| compound | symmetry | case | functional | remark | result |
|---|---|---|---|---|---|
| clean InN(000-1) with a 2×2 In-adatom reconstruction | - | reaction N2H4(g) → N2H3* + H* (dissociative adsorption; N2H3 goes to the In adatom and H to the N rest atom) at an adatom and the nearest rest atom (bare In and bare N), periodic surface cell, 1.30 nm² | RPBE//r2SCAN+rVV10 | r2SCAN+rVV10 missed its lab check on barriers | activation barrier (from the adsorbed state) 0.27 eV; transition-state energy (relative to the separated reactants) -0.47 eV; reverse barrier 1.40 eV |
| amorphous GeSe2 | - | reaction Ge-Se + HBr → Ge-Br + H-Se of one molecule with one Ge-Se bond, at one 2.44 Å bond picked for a low product, with the attacked Ge bonded to 2 Se, and the leaving Se to 2 Ge at an angle of 94° to the bond, with the molecule beside it, before it reacts | r2SCAN+rVV10 | a learned potential made the glass | Bader charge of the attacked Ge 0.71 e; Bader charge of the leaving Se -0.53 e; Bader charge of the molecule's Br -0.32 e; Bader charge of the transferred H 0.20 e |
| In-Ga-Zn oxide (amorphous, 2:1:1 metal atomic ratio) | - | Ga atom (bonded to 4 O; 2.99 Å from the defect) at interstitial H (charge -1; as a hydroxyl; nearest metals Zn at 2.4 Å, Zn at 2.4 Å, Ga at 2.8 Å, In at 2.9 Å and Ga at 3.0 Å) | DFT-r2SCAN | not checked against measurements; a learned potential made the glass; it may ionize in a larger cell; metals trap two of the electrons, and in HSE06 such forms are almost never as stable as charge +1; without the cell's charged background, about 0.2 eV higher per unit of positive charge; with the core hole its sign may differ | initial-state Ga 1s binding-energy shift (relative to its element's mean in the defect-free film) 0.10 eV; initial-state Ga 1s binding-energy shift (relative to the same atom without the defect) -0.03 eV |
| trimolybdenum silicide (Mo3Si) | Pm-3n, #223 | Li-for-Si substitution (LiSi) | DFT-r2SCAN | not checked against measurements | solution energy (against bulk Li and bulk Si) 2.11 eV |
| a-InGaZnO4 (cooling rate 3 K/ps) | - | Zn atom (bonded to 4 O; 3.96 Å from the defect) at an O vacancy with one H 2.9 Å away (charge -1; as H on metal; the missing O was bonded to 3 In; the metals nearest to the vacant site are In at 1.9 Å, In at 1.9 Å, In at 2.0 Å, Zn at 2.9 Å and Ga at 3.5 Å) | HSE06 on r2SCAN geometries | such values missed their lab check; a learned potential made the glass; metals trap two of the electrons, and in HSE06 such forms are almost never as stable as charge +1; includes a lasting rearrangement of the glass | quadrupole coupling C_Q of ⁶⁷Zn 20.2 MHz |
| intermediate in the gas-phase protonolysis reaction RhF6 + CH3SH → Rh(CH3S)F5 + HF | - | multiplicity 4, sole reacting bonds old Rh-F and new H-F | PBE0-D3(BJ)//ωB97X-D3(BJ) | not checked against measurements | enthalpy at 298 K relative to the separated reactants -223.1 kJ/mol |
| alpha-cristobalite SiO2 (101) surface, single silanol coverage 4.9 /nm² | - | reaction O-Cu(dmap)* + HCOOH → O-Cu(O2CH)* + Hdmap (co-reactant's ligand exchange; following O-H* + Cu(dmap)2 → O-Cu(dmap)* + Hdmap; the grafted Cu is bonded to one O and one OH of the surface; dmap = 1-dimethylamino-2-propoxo), periodic surface cell, 1.63 nm² | rev-vdW-DF2//r2SCAN+rVV10 | not checked against measurements; the reference surface relaxed to a lower form | adsorption energy before reaction (negative if bound) -0.83 eV; reaction energy (from the separated reactants to the separated products, at the best site found) 0.80 eV |
| gaseous GaMe3(SMe2) | - | name: (dimethyl sulfide)trimethylgallium | binary-encounter-Bethe (BEB) theory on G0W0 levels//ωB97X-D3(BJ) | not checked against measurements | total electron-impact ionization cross section at 10 eV 0.322 Å²; total electron-impact ionization cross section at 12 eV 1.27 Å²; total electron-impact ionization cross section at 15 eV 3.82 Å²; total electron-impact ionization cross section at 20 eV 9.29 Å²; total electron-impact ionization cross section at 30 eV 16.9 Å²; total electron-impact ionization cross section at 50 eV 22.7 Å² |